First-principles data

With PBEsol, we obtain for the (10-10) surface of δ-AuSn (P63/mmc) (15.3 Å film) a work function Φ of 4.26 eV.
With PBEsol, we obtain for a (100)-oriented film of ordered NiGe0.5Si0.5 (~9 Å thick) a work function Φ of 4.67 eV.
With optB88-vdW, we obtain for the (100) surface plane of barium monosilicide (BaSi) (Cmcm) (9.9 Å thick film) a work function Φ of 1.38 eV.
With PBE, we obtain for a sheet of Hf4S3Te5 a work function Φ of 4.84 eV.